First-principles data

[r2SCAN+rVV10] substrate-free Hf₀.₅Zr₀.₅O₂ film with a thickness of 8 cation layers, cut parallel to the (001) plane of the polar Pca21 crystal, spontaneous polarization along c, Hf and Zr on alternating atomic planes, 1 F⁻ per 26 Å² added at the positive surface with an equal number of O exchanged for F at the negative one (remark: not checked against measurements): d_7,8 (cation layers numbered from the P+ surface) = 2.506 Å